Computed values

[WC] L12 Fe3Pt [Pm-3m], (111) surface, 4.2 Å film (remark: doubtful: it includes the strain energy of another functional's geometry): surface energy = 2.53 J/m2
[GLLB-SC] AlGa₂InO₆ [R3]: calculated widest gap near the Fermi level = 4.915 eV, calculated gap between filled and empty levels = 4.915 eV
[r²SCAN] CdZn₅Mg₂O₈ [P1]: volume = 12.4 Å³/atom
[PBEsol] 1T''-NbTe₂ (010) surface, 5.4 Å film: surface energy = 0.69 J/m2
[PBEsol] rh-In₂O₃ (0001) surface, 14.6 Å film: ionization energy = 6.43 eV; vs observed: In2O3 (Ia-3): ionisation energy 8.15 eV
[PBEsol] Co2Ni2Cu [Immm], (001) surface, 12.4 Å film: calculated band gap = 0.00 eV
[PBE] orthorhombic MgSiN₂ [Pna2₁], B_Si, 12.5% B: net spin moment of the cell = 1 μB, largest spin moment on one atom = 0.130 μB
[PBEsol] In6Se3Te2S, sheet (remark: doubtful): electron affinity = 4.14 eV